Calculated properties

Formula  Symmetry  System  Functional  Remark  Quadrupole coupling eQVzz/h of ¹⁴N [MHz]  Net spin on the atom (in its Voronoi cell) [electrons]
2H-aluminum nitride  -  Y-N pair (Y_{Al}–Nᵢ), charge +1, spin 1, about C1 symmetry, nucleus: N with 4 Al at 1.84 to 1.91 Å, 2.89 Å from the atom with the most spin  r²SCAN on HSE06 geometries  -  0.38  0.031
wurtzite gallium(III) nitride  P6₃mc, hexagonal  Be-vacancy pair (Be_{Ga}–V_{N}), charge +1, spin 1/2, about C3v symmetry, nucleus: N with 1 Be at 1.71 Å and 3 Ga at 1.94 to 1.97 Å, 3.3 Å from the atom with the most spin, mean of 3 alike  r²SCAN on HSE06 geometries  this charge is never the stable one  -0.85  0.008
zircon-type hafnium orthosilicate  -  F-N pair (F_{O}–N_{O}), charge +1, spin 1/2, about Cs symmetry, nucleus: N with 1 Si at 1.74 Å and 2 Hf at 2.19 to 2.28 Å, part of the defect and with the most spin  r²SCAN on HSE06 geometries  -  5.60  0.852
β-Si3N4  P63/m  Re on Si's site, charge +1, spin 1, about Cs symmetry, nucleus: N with 2 Si at 1.76 Å and 1 Re at 1.94 Å, 1.94 Å from the atom with the most spin  r²SCAN on HSE06 geometries  -  -1.61  0.139
h-BN  P63/mmc  B on N's site, at the measured lattice, charge +1, spin 1/2, about C1 symmetry, nucleus: N with 3 B at 1.44 to 1.47 Å, 2.56 Å from the atom with the most spin  r²SCAN on HSE06 geometries  the state is in doubt  -0.29  0.058